Simulation summary

DFT (r2SCAN) gives hexagonal calcium rhodium antimonide Ca2Rh12Sb7 (space group #174) a magnetic moment per atom of 0.00 μB per atom. r²SCAN+rVV10 gives orthorhombic ZrGeTe4 (space group #36) a magnetic moment per atom of 0.00 μB per atom.